a learned potential, quasi-harmonic to first order, on a structure that the potential relaxed and DFT didn't gives cubic PON (I-43m, #217) a thermal expansion coefficient along the c axis at 300 K from a machine-learned potential of 5.6 ppm/°C.